DFT results

Hf7Co6 in R-3m was studied in r2SCAN meta-GGA, where its atomic volume equals 15.7 A^3/atom. Cu₂AuAl in #123 was studied in PET-OMAD-S (machine-learned potential), where its atomic volume equals 13.5 A^3/atom.